Simulation summary

crystal	space group	case	method	remark	result
Cu2Al2Te3Se	C2	Mg on Al's site	r2SCAN+rVV10 with HSE06 band edges	-	(0/-1) level relative to the valence band maximum 0.06 eV; (0/-1) level's depth below the conduction band minimum 1.99 eV
Cu3Mo2O9	P-1	-	r2SCAN	-	formation energy per atom -1.52 eV/atom
CrMnAs	P4/nmm	(100)-oriented surface, terminated by CrMnAs over CrMnAs	r2SCAN	-	E_surf 1.07 J m⁻²
MnSeO4·5H2O	P-1	(011) surface, ending in O (out of OH) over half a plane of H, H (out of OH) and H, from the bulk band edges	r2SCAN+U+rVV10	-	electron affinity 3.29 eV
monoclinic ZrO2	P21/c	Hf on Zr's site next to N on O's site	HSE06	-	E_b ((Hf(Zr)–N(O))^{••••} formed from Hf(Zr)^{×} + N(O)^{••••}, energy released on pairing) 0.01 eV; E_b ((Hf(Zr)–N(O))^{••} formed from Hf(Zr)^{×} + N(O)^{••}, energy released on pairing) 0.04 eV; E_b ((Hf(Zr)–N(O))′ formed from Hf(Zr)^{×} + N(O)′, energy released on pairing) 0.00 eV
Al2O3	-	O migration by the vacancy mechanism, θ-phase, charge +2	RPA+ on HSE06's orbitals	not checked against measurements	hopping barrier ΔE_m for the second-shortest site-to-site jump (2.57 Å) 2.07 eV
tetradymite Bi2Te2S	-	H(i) defect, in the growth limit that most favours this defect	r2SCAN+rVV10 with HSE06 band edges	-	formation energy E_f of the defect with charge +1 for a Fermi level at the top of the valence band 0.98 eV; formation energy E_f of the defect with charge 0 for a Fermi level at the top of the valence band 1.76 eV; formation energy E_f of the defect with charge -1 for a Fermi level at the top of the valence band 2.80 eV
NiZn4	I4/m	(101) surface, ending in Zn over Zn and Ni	r2SCAN	-	outward displacement of the outermost Zn atoms relative to the slab centre -0.16 Å
m-HfO2	-	nearest-neighbor S(O)–S(O) pair	HSE06	S_O–S_O(+6) may not be converged; the host may rearrange around S_O–S_O(+6); a level of S_O–S_O may be missing	(+6/+4) level relative to the valence band maximum 1.26 eV; (+6/+4) level's depth below the conduction band minimum 4.42 eV
CsCl-type PdIn	-	(100)-oriented surface, terminated by half a plane of Pd over In	r2SCAN	-	WF 4.49 eV
wurtz-stannite Li2CdSnS4	-	v(S) defect, Wyckoff position 2a (0, 0.68, 0.63)	DD-RSH-CAM	further charges may be stable	(+2/0) level relative to the valence band maximum 1.75 eV; (+2/0) level's depth below the conduction band minimum 2.15 eV
RbNaS	P4/nmm	(100) surface, ending in half a plane of RbNaS over RbNaS, from the bulk band edges	HSE06	-	IP 4.30 eV
Hf3O3N2	Cm	Hf(i) defect	r2SCAN with HSE06 band edges	-	no. of unpaired electrons for defect charge +4 0.00; no. of unpaired electrons for defect charge +3 1; no. of unpaired electrons for defect charge +2 0.00; no. of unpaired electrons for defect charge 0 0.00; no. of unpaired electrons for defect charge -1 1; no. of unpaired electrons for defect charge -2 0.00
Ni2ZrSb	P63/mmc	(10-12) surface, ending in Ni over NiZr	r2SCAN	-	E_surf 1.63 J m⁻²
InGaZnO4	P2/m	nearest-neighbor Zn(Ga)–v(In) pair, ordered arrangement of the alloy atoms	r2SCAN	Zn_Ga–v_In(+1) can rearrange into a lower defect; the host may rearrange around Zn_Ga–v_In(+1); a lower state of Zn_Ga–v_In(+1) may be missing; Zn_Ga–v_In can rearrange into a lower defect; the host may rearrange around v_In(0)	E_b ((Zn(Ga)–v(In))^{•} formed from Zn(Ga)^{•} + v(In)^{×}, energy released on pairing) 0.13 eV
GaO	P4_12_12	F(O) defect	HSE06	further charges may be stable	(+1/-1) level relative to the valence band maximum 3.16 eV; (+1/-1) level's depth below the conduction band minimum 1.70 eV
beta-GaSe	-	Sb(Se) defect, in the growth limit that most favours this defect	r2SCAN+rVV10 with HSE06 band edges	-	formation energy E_f of the defect with charge +1 for a Fermi level at the top of the valence band 1.92 eV; formation energy E_f of the defect with charge 0 for a Fermi level at the top of the valence band 1.33 eV; formation energy E_f of the defect with charge -1 for a Fermi level at the top of the valence band 1.58 eV
cubic Y2O3	Ia-3	H(i) defect	HSE06	-	(+1/-1) level relative to the valence band maximum 3.48 eV; (+1/-1) level's depth below the conduction band minimum 2.17 eV
YSc2Zn	Immm	(011)-oriented surface, terminated by half a plane of Y over Sc	r2SCAN	-	scalar surface stress ½ Tr f (positive if tensile) 1.1 N/m
KCuS	Pnma	F on S's site	HSE06	-	(+1/0) level relative to the valence band maximum 1.70 eV; (+1/0) level's depth below the conduction band minimum 1.25 eV; (0/-1) level relative to the valence band maximum 1.85 eV; (0/-1) level's depth below the conduction band minimum 1.10 eV
Sr3Te2S	I4/mmm	F(S) defect	r2SCAN+rVV10 with HSE06 band edges	further charges may be stable	no-phonon line energy for hole trapping by the defect in charge state 0 2.21 eV; lattice relaxation energy for hole capture by the 0 charge state 0.74 eV; average vibrational quantum for hole capture by a center of charge 0 20 meV; Huang–Rhys factor (lower bound) for hole capture in the 0 charge state 37.7; classical barrier ΔE_b for non-radiative hole capture in the 0 charge state 0.72 eV; peak photon energy emitted if hole capture by the 0 charge state is radiative 1.47 eV
CuPSe	Pnma	(100)-oriented surface, terminated by Se over Cu	r2SCAN	-	scalar surface stress ½ Tr f (positive if tensile) 0.3 N/m
Cu2HgSnTe2Se2	C2	H(i) defect, in the growth limit that most favours this defect	r2SCAN+rVV10 with HSE06 band edges	-	formation energy ΔE_f with the Fermi level at the center of the bandgap 1.40 eV
MoS1.872O0.128	R3m	random alloy	r2SCAN+rVV10	-	ΔH_mix 15.6 meV atom⁻¹; alloy interaction parameter 0.389 eV per shared site; ρ 4.92 g cm⁻³; relative volume deviation from Vegard's law 1.4 %
3R-WS2	R3m	Cl(S) defect, Wyckoff position 3a (0, 0, 0.42)	r2SCAN+rVV10 with HSE06 band edges	-	no. of unpaired electrons for defect charge +1 0.00; no. of unpaired electrons for defect charge 0 1; no. of unpaired electrons for defect charge -1 0.00
CaNiH3BP2O10	C2/c	(11-1)-oriented surface, terminated by O (out of HO) over O and, on the other side, terminated by O over H (out of HO) and BO2	r2SCAN+U	-	avg. surface energy γ_s 0.60 J m⁻²; position of filled surface states above the valence band edge 0.17 eV; E_CBM − E_SS (lowest unoccupied surface state) 1.50 eV; average isotropic surface stress (positive = tensile) 0.6 N/m
Cu2HgSiSe2S2	C2	(001)-oriented surface, terminated by half a plane of Hg over Se	r2SCAN	-	avg. surface energy γ_s 0.39 J m⁻²; average isotropic surface stress (positive = tensile) 0.1 N/m
GeSiSe3	C2/m	As(Ge) defect	r2SCAN+rVV10 with HSE06 band edges	-	(+1/-1) level relative to the valence band maximum 0.77 eV; (+1/-1) level's depth below the conduction band minimum 0.78 eV
half-Heusler ScNiSb	F-43m	Sc vacancy, in the growth that favours it most	r2SCAN with HSE06 band edges	further charges may be stable	formation energy ΔE_f with the Fermi level at the center of the bandgap 1.35 eV
La2MgGeO6	R-3	v(Mg) defect, in the growth limit that most favours this defect	r2SCAN with HSE06 band edges	further charges may be stable	formation energy ΔE_f with the Fermi level at the center of the bandgap 0.04 eV
YGa2	P6/mmm	(10-11)-oriented surface, terminated by Ga over Y	r2SCAN	-	E_surf 1.12 J m⁻²
Mg2Si2AsP3	C2	H(i) defect, in the growth limit that most favours this defect	r2SCAN with HSE06 band edges	-	formation energy ΔE_f with the Fermi level at the center of the bandgap 1.35 eV